SCAN predicts that AlCuSTe (I2₁2₁2₁, No. 24) (remark: doubtful: it includes the strain energy of another functional's geometry) has a ΔE_f of -0.6 eV per atom.
DFT-LDA predicts that InPdIr (C2/m, No. 12) (remark: doubtful: it includes the strain energy of another functional's geometry) has a ΔE_f of -0.1 eV per atom.
DFT (PBEsol) predicts that AgNaGe₂H₆ (Pm, No. 6) has a ΔE_f of 0.1 eV per atom.
SevenNet-l3i5+D3(BJ) (machine-learned potential) gives BaCaF2 (R-3m) a ΔE_f of -2.9 eV per atom.
SevenNet-0 (machine-learned potential) gives NiZr₂Ge (P2₁/m, No. 11) (remark: doubtful: it relaxed to a cell whose proportions differ from the given one's by over 8%) a ΔE_f of -0.7 eV per atom.
WC predicts that Hf₃Se (Cmcm, No. 63) (remark: doubtful: it includes the strain energy of another functional's geometry) has a ΔE_f of -0.6 eV per atom.
DFT-LDA gives MgSrSbH (P3m1, No. 156) a ΔE_f of -0.8 eV per atom.
DFT (PBEsol) predicts that InZnScO₄ (Imma, No. 74) has a ΔE_f of -2.2 eV per atom.